Si dangling bond (backed by three O) near the interface of nitrided SiO2 on Si0.75Ge0.25(110) strained to Si, 6.1 Å into the amorphous SiO2 from interface 1 by DFT-r2SCAN (remark: one site in one model; one charge is only metastable; the same calculation in HSE06 missed its lab check) => trap energy E<sub>T</sub> − E<sub>V</sub> for the +1/0 transition, with respect to the Si<sub>0.75</sub>Ge<sub>0.25</sub> valence band -0.17 eV